Q: What does optB88-vdW//rev-vdW-DF2 give for *BHN(CH3)2 → *BN(CH3)2 + *H over Mo(110) (remark: the same calculation in rev-vdW-DF2 missed its lab check)?
A: The activation barrier from the adsorbed reactant is 0.36 eV.

Q: What does HSE06 (partly with r2SCAN force constants) + T-matrix and Boltzmann transport give for arsenic-site chlorine (Cl_As) in cubic AsB (1×10^20 uncharged defects per cm³, each with 2 unpaired electrons) (remark: the same calculation in r2SCAN missed its lab check; leaves out scattering by the defect's spin or reorientation; from a small supercell, whose images affect the defect strongly)?
A: The lattice thermal conductivity at 300 K (free paths limited by boundaries to 20 nm) is 18.3 W/(m K), the lattice thermal conductivity at 300 K (free paths limited by boundaries to 100 nm) is 44.6 W/(m K) and the lattice thermal conductivity at 300 K (free paths limited by boundaries to 1000 nm) is 78.8 W/(m K).

Task: estimate the r2SCAN on HSE06 geometries result for B on Si's site next to interstitial C in 4H-SiC [P63mc] (4H polytype, charge 0, spin 1/2, on the hexagonal site of Si, about Cs symmetry, nucleus: Si with 4 C at 1.87 to 1.94 Å, 2.94 Å from the atom with the most spin, mean of 2 alike) (remark: the isotropic part lacks core polarization).
Answer: isotropic ²⁹Si hyperfine coupling a -89.7 MHz and axial ²⁹Si hyperfine coupling b (A∥ = a + 2b) -5.55 MHz

Q: What does binary-encounter-Bethe (BEB) theory on Hartree-Fock orbitals with an ωB97M-V threshold give for gaseous SnMe2F (name: fluorodimethyltin) (remark: not checked against measurements)?
A: The total electron-impact ionization cross section at 70 eV is 10.2 Å², the total electron-impact ionization cross section at 100 eV is 10.0 Å², the total electron-impact ionization cross section at 200 eV is 8.00 Å², the total electron-impact ionization cross section at 500 eV is 4.73 Å² and the total electron-impact ionization cross section at 1000 eV is 2.88 Å².